Simulation summary

1. tetragonal Bi2LaLi (1 0 3) surface (#129): r2SCAN+rVV10 work function 3.95 eV
2. rhombohedral AlRh3Y2 (12-32) surface (#166): r2SCAN+rVV10 work function 3.64 eV
3. CdAl4As4S (R3m): r2SCANh volume 23.2 Å³ per atom
4. Pb2MgTeO6 (Fm-3m), (110) surface: HSE06, as a correction to r2SCAN+rVV10 (remark: about 0.4 eV less on a face of like energy; the crystal distorts in a learned potential) ionisation energy by HSE06 at the most stable face 6.91 eV, electron affinity by HSE06 2.69 eV
5. orthorhombic Nb2ZrC (0 2 1) surface (#65): r2SCAN+rVV10 surface energy 2.59 J/m²
6. orthorhombic CrGdB4 (#55): r²SCAN (remark: the magnetic order is undecided) net moment 0.00 μB per atom
7. orthorhombic SbAsS3 (#62), antimony-site tin: r2SCAN+rVV10, against HSE06's band edges defect's donor level, below the conduction-band bottom 1.33 eV, defect's acceptor level, above the valence-band top 0.57 eV, defect's deepest level, from the nearer band edge 0.57 eV
8. tetragonal Hg2CuBSe4 (#82), chlorine interstitial: a hydrogen-like model (on r2SCAN's band mass) (remark: a hydrogen-like estimate) defect's donor level, below the conduction-band bottom 0.00 eV, defect's deepest level, from the nearer band edge 0.00 eV
9. orthorhombic Ti2NiO5 (#63): r2SCAN+U energy of formation -2.75 eV per atom
10. orthorhombic InNbHf2 (#63): r2SCAN+rVV10 net moment 0.00 μB per atom
11. CaPdTeO6 (P-31c): r²SCAN density 5.28 g/cm³, energy above competing phases -61 meV/atom, cohesive energy 4.35 eV/atom
12. trigonal InBiTe (#164): vdW-DF-cx net moment 0.00 μB per atom